monoclinic hafnia, La–Nb defect pair (La$_\text{Hf}$–Nb$_\text{Hf}$), charge -1, spin 1/2, about C1 symmetry, nucleus: O with 1 Nb at 2.04 Å and 2 Hf at 2.07 to 2.12 Å, 2.04 Å from the atom with the most spin | DD-PBE0 on HSE06 geometries | isotropic hyperfine parameter a for ¹⁷O 3.17 MHz | A$_{dip}$(¹⁷O) (A∥ = A$_{iso}$ + 2A_dip) -3.89 MHz | net unpaired spin inside the atomic Voronoi polyhedron 0.033 electrons
initially bare Cu(111), then modified (added F: 6.1 per nm²), recoil ejection of CuF from the surface, kick along the outward normal to the group CuF as a whole with ligands that it shared with its neighbours, which has 9 Cu-Cu and 2 F-Cu bonds to the surface and whose Cu lies 1.44 Å below the highest atom, 0.66 nm² cell at 0 K | RPBE on r2SCAN geometries (remark: the same calculation in r2SCAN missed its lab check on differences between elements' cohesive energies) | frozen-geometry removal energy E$_{rem}$ of neutral CuF 3.31 eV
Si(100)-(2×1) with the dangling bond of every dimer atom saturated by one Cl, surface Cl atom (bonded to Si, and to C of the adsorbate; 0.1 Å above the adsorbate-free surface's top heavy atom) beside intact adsorbed CH2, adsorbed at an areal density of 0.85/nm² | r2SCAN on r2SCAN+rVV10 geometries (remark: at best metastable, as a reacted form is lower) | initial-state Bader charge of Cl (no core hole) -0.37 e | Q$_{Bader}$ of Cl (final state, incl. core-hole charge) 0.13 e
PtAl2 (Fm-3m), K on Al's site | RPBE on r2SCAN geometries (remark: not checked against measurements) | solution energy of K relative to bulk K and bulk Al 3.79 eV
the aqueous cleavage of the Zr-O bond of Zr(OH)3-OZr(OH)3 (a cluster model of ZrO2) by HF, 4 further explicit waters, etchant at 1 mol/L, a path on which the metal first binds the new group | ωB97M-V/SMD//B3LYP-D4 (remark: this method missed its lab check; includes the metal's uptake of water; the metal may hold too few waters; forms with a further bridge, which can be much lower, were left out) | electronic energy of the entrance-channel complex relative to the separated-reactant asymptote -166.4 kJ/mol | electronic energy of TS1 (Zr–F bond formation) relative to the isolated reactants -148.6 kJ/mol | ΔE$_{el}$(INT1, bond intact, new non-aqua ligand on the metal) vs. separated reactants -212.0 kJ/mol | E$_{el}$(TS2, 2 H transfers) − E$_{el}$(separated reactants) -161.1 kJ/mol | relative electronic energy of intermediate 2 with the bond uncleaved and a new ligand other than water at the metal center (separated reactants = 0) -217.1 kJ/mol | electronic energy change from the separate reactants to transition state 3 (2 hydrogen transfers) -151.4 kJ/mol
silicon-doped, cation-deficient Al$_{0.75}$Sc$_{0.25}$N, hexagonal BN-like polymorph with planarity enforced, 6.25% dopant and 2.08% compensating vacancies on cation sites, lattice-matched in plane to wurtzite (0001), biaxially strained by 0%, one SQS supercell (Al$_{32}$Sc$_{12}$Si$_3$N$_{48}$) | r2SCAN+rVV10 | mean Bader net atomic charge on aluminum 2.52 e | mean Bader net atomic charge on scandium 1.86 e | mean Bader net atomic charge on silicon 3.15 e | mean Bader net atomic charge on nitrogen -2.34 e
Ga dangling bond with three N back-bonds plus an added S atom near the interface between SiO$_2$ and the polar faces of GaN, SiO$_2$/GaN interface 1, gallium-polar (0001) orientation of the GaN, 0.7 Å into the GaN | HISS (remark: one site in one model; the site was built around H, so may be tight; a lower structure may be missing; the passivant doesn't stay bonded at the defect; the defect moves or rebonds away from this site; its rebonding leaves an atom further out short of a bond; its depth differs with its charge; not checked against measurements) | S binding energy E$_b$ (free-atom reference, E$_F$ at the GaN VBM, positive = bound) 3.40 eV
adsorbed SiCl$_2$OCH$_3$ on the silicon-terminated (210) surface of HfSi (indexed with b < c < a) | rev-vdW-DF2 (remark: this method missed its lab check) | formation energy, gas references CH$_4$, H$_2$O, SiH$_4$, HCl and H$_2$ -3.35 eV
reaction TaHCp2* → TaH(Cp)* + (Cp)* on N-terminated ε-TaN(10-11) | harmonic transition-state theory on RPBE//rev-vdW-DF2 (remark: an adsorbate's ring lies on the surface, and has nearly left its metal) | decadic logarithm of the forward rate coefficient in s⁻¹ at 200 °C 8.2 | decadic logarithm of the forward rate coefficient in s⁻¹ at 300 °C 9.1 | decadic logarithm of the forward rate coefficient in s⁻¹ at 400 °C 9.7
alpha-gallium(III) oxide, As at the O position (As$_\text{O}$), q = -1 | HSE06 (partly with r2SCAN force constants) + T-matrix (remark: not checked against measurements; the defect's scattering is probably a little low; a charged defect's resonance can depend on the cell's size) | lowest resonant phonon-scattering frequency, sharp or broad, from the scattering phase shifts 1.8 THz
cobalt aluminide (Pm$\bar{3}$m, #221), disorder due to antisite defects, S = 0.51, where S = 1 is full order and S = 0 a random alloy, magnetic moments started ferromagnetic | LDA on PBEsol geometries (remark: a cell changed shape, which a film might not allow) | DOS at E$_F$ 0.86 states/(eV atom) | energy per atom relative to the perfect crystal 0.335 eV atom⁻¹
SiMe3(NMe2) adsorbed on α-quartz SiO2(10-10) with 7.6 vicinal silanols per nm², coverage 0.76 per nm², intact | RPBE-D3//r2SCAN+rVV10 (remark: the same calculation in r2SCAN+rVV10 missed its lab check; at best metastable, as a reacted form is lower in r2SCAN+rVV10) | adsorption energy, negative when adsorption is favourable -0.87 eV
an O vacancy holding one H in amorphous In-Ga-Sn oxide (In:Ga:Sn = 4:1:1), Fermi level at the conduction band minimum, against ½O2 and ½H2 | HISS (remark: a learned potential made the glass; not checked against measurements; some of its traps are shallow in r2SCAN, and may ionise in a larger cell; at some sites another trap is over 1 eV lower) | standard deviation of the defect formation energy across sites (q = -1) 0.58 eV
NaCl-type Al$_{0.67}$Sc$_{0.33}$N with 2.08% Ca and 2.08% Ti substitution on the cation sublattice, stress-free, Al$_{30}$Sc$_{16}$TiCaN$_{48}$ SQS supercell, one configuration | r2SCAN+rVV10 | Ti effective coordination number 5.9 | mean bond length of titanium atoms 2.072 Å | N effective coordination number 5.8 | mean bond length of nitrogen atoms 2.103 Å
gallium zinc oxide (amorphous, 5 Ga per 1 Zn), O vacancy holding one H (charge -1; with two electrons trapped on metals) | r²SCAN (remark: not checked against measurements; a learned potential made the glass; without the cell's charged background, about 0.2 eV higher per unit of positive charge; with the core hole its sign may differ; some sites include a lasting rearrangement of the glass) | initial-state ΔE$_B$(O 1s) (mean for the defect's O neighbors within 4 Å, referenced to the same atoms in the defect-free cell, averaged over 27 sites) -0.14 eV | initial-state ΔE$_B$(O 1s) (mean for the defect's O neighbors within 4 Å, referenced to the same atoms in the defect-free cell, lowest of 27 sites) -0.27 eV | initial-state O 1s ⟨E$_B$(with defect) − E$_B$(without defect)⟩ over the same O atoms within 4 Å of the defect (maximum of 27 sites) 0.02 eV
NH$_3$* dissociation to NH$_2$* + H* on NH/Rh(211) with 9.4 NH species/nm², slab area 1.07 × 10⁻¹⁴ cm² per cell | r2SCAN+rVV10//rev-vdW-DF2 (remark: the same calculation in rev-vdW-DF2 missed its lab check on clean surfaces' barriers; the slab's lower magnetic state isn't used; it binds differently on the clean surface) | ΔE$_a$,app (covered − clean), with gas-phase reference states 1.10 eV